When orthorhombic Cd<sub>5</sub>S<sub>3</sub>Te<sub>2</sub> (Imm2, #44) is calculated with DFT (PBEsol), the bulk elastic modulus is 51 GPa.
We ran DFT (PBEsol) on ZrNiSn (P63mc) and found that its bulk elastic modulus is 128 GPa.
When cubic CdAgPdHf (F-43m, #216) is calculated with PET-OMAD-S (machine-learned potential), the bulk elastic modulus is 132 GPa.
We ran DFT (PBEsol) on tetragonal Bi<sub>2</sub>Mg<sub>4</sub>O (I4/mmm, #139) and found that its bulk elastic modulus is 57 GPa.